compound	space group	case	functional	result
YRhIn2	Cmcm	+1.6% biaxial strain in the (100) plane	CHGNet 0.3.0 (machine-learned potential)	energy relative to the unstrained cell 0.890 meV/atom; mean in-plane stress, positive in tension 0.386 GPa
indium gallium oxide InGaO₃	Cmc2₁	+1.5% [100] uniaxial strain	rVV10	lowest optical phonon at the zone centre (negative if imaginary) 72.72 cm⁻¹
titanium palladium indium carbide Ti₄PdInC₂	P6̄m2	-	MS-B86bl	formation energy -0.7 eV per atom
V-Mo compound V₃Mo₅	P4/mmm	biaxially strained by -1% in the (001) plane	r2SCAN	strain normal to the (001) plane 0.714 %
Ba6InGaO10	I-42m	+3% biaxial strain in the (001) plane	r2SCAN+D3(BJ)	density of states within about 0.4 eV of the Fermi level 1.121 states/eV per atom; energy relative to the unstrained cell 9.758 meV/atom; mean in-plane stress, positive in tension 2.800 GPa
Y-Ru-Ag-Au compound Y₆Ru₄AgAu	I4/mmm	-	WC	formation energy -0.5 eV per atom
silver sulfide AgS₂	Cc	-	sX-LDA	calculated band gap 2.3 eV
Al₂In₂N₃Sb	Cm	-	PBEsol	formation energy -0.3 eV per atom